Simulation summary

When FeSbO4 (Cmmm) (start: r²SCAN) is calculated with G0W0 from r2SCAN, the G0W0 quasiparticle band gap (r2SCAN starting point) is 3.03 eV, the smallest direct QP gap between same-spin bands from single-shot GW on r2SCAN is 3.03 eV, the spin splitting of the conduction band edge (r2SCAN+G0W0) is 0.00 eV and the quasiparticle spin splitting of the VB edge in r²SCAN-based G_0W_0 is 0.00 eV.